Simulation summary

trigonal Pd2ZrP2 [P-3m1] / r2SCAN meta-GGA / ħω_p (intraband, unscreened) 5.75 eV / lowest principal unscreened plasma frequency 5.54 eV / lowest plasmon energy ħω_pl 19.32 eV / solar absorptance of an opaque sample 45 % / fraction of daylight transmitted by a 10-nm-thick film 32 % / width of the photon-energy range with hyperbolic dispersion 0.00 eV
monoclinic Cu4Pt2Sr3 [C2/m] / r2SCAN meta-GGA / worst-axis resistivity scaling figure of merit ρ0 × λ 35.4 ×10⁻¹⁶ Ω m²
tetragonal Mo2GdNaO8 [I-4] / r2SCAN meta-GGA / electron DOS mass mde 2.5 m0 / effective density of states at the conduction band edge at 300 K 1e+20 cm^-3 / energy of the next same-spin conduction band above the lowest conduction band 0.29 eV / separation between the spin-up and spin-down conduction band minima 0.09 eV / hole effective mass 3.3 m0 / valence band DOS mass 4.6 m0
ZrFeRuSn [F-43m] / HSE06 hybrid DFT / theoretical E_gap 0.0 eV
tetragonal Mg2SrSi [P4/nmm] / r2SCAN meta-GGA (remark: elastically unstable) / mass per unit volume 2.62 g/cm^3
Cm2OS2 [P21/c] / r2SCAN meta-GGA / E_above_hull 7 meV/atom / cohesive energy 6.02 eV per atom / mass per unit volume 9.18 g/cm^3 / net magnetisation 0.00 μB per formula unit / heat of formation with spin-orbit effects included -2.734 eV per atom
trigonal Np2H2SeS [P-3m1] / r2SCAN shifted to the HSE06 gap / ordinary refractive index at 589 nm 2.38 / refractive index for 589 nm light polarised parallel to the c-axis 3.45
Ti6GaN [R-3] / r2SCAN meta-GGA / elastic tensor component C11 238 GPa / elastic tensor component C12 91.2 GPa / elastic tensor component C13 81.7 GPa / elastic tensor component C33 252 GPa / elastic tensor component C44 63.8 GPa / elastic tensor component C14 11.6 GPa
KAgPS3 [C2/m] / r2SCAN+rVV10 shifted to the HSE06 gap / static index of refraction (electronic only) 2.26 / ε_inf 5.10 / index of refraction n for 589 nm light 2.38 / long-wavelength refractive-index anisotropy 0.058 / Δn(589 nm) 0.111 / photon energy hν at the 1 per micron onset of direct absorption 2.62 eV
Ni-diopside (NiCaSi2O6) / r2SCAN+U / maximum local spin magnetic moment μ_spin within a sphere 1.73 μB
monoclinic C4H14CdCl2N2O5S [P21] / r2SCAN+rVV10 / average Bader charge of Cl -0.67 e
EuCu [Pm-3m] / r2SCAN meta-GGA / G 20.6 GPa / Young's modulus 53.0 GPa / Poisson's coefficient ν 0.29 / mass per unit volume 7.64 g/cm^3 / bulk modulus (K) 41.7 GPa / AU 0.15
orthorhombic ScLiSiO4 [Pnma] / r2SCAN+SOC / SOC-induced valence-band spin splitting 0.00 meV / k-linear spin-splitting coefficient of the valence band 0.00 eV Å / CB spin splitting 0.00 meV / conduction-band spin-splitting constant α 0.00 eV Å
tetragonal InRh4Mg2Sc [P4/mmm] / r2SCAN meta-GGA (remark: metallic, and in good metals electrons carry most of the heat) / K/G 2.04 / longitudinal sound velocity 5.43 km s⁻¹ / transverse speed of sound 2.96 km s⁻¹ / Debye-averaged speed of sound 3.30 km s⁻¹ / T_Debye 393 K / minimal lattice thermal conductivity (k_min) 1.0 W/(m·K)
cubic Al20Ti2La [Fd-3m] / r2SCAN meta-GGA / average Bader charge of La 1.13 e / average Bader charge of Ti 0.75 e / average Bader charge of Al -0.13 e
orthorhombic GaZnZr [Pnma] / r2SCAN meta-GGA / worst-axis resistivity scaling figure of merit ρ0 × λ 32.2 ×10⁻¹⁶ Ω m²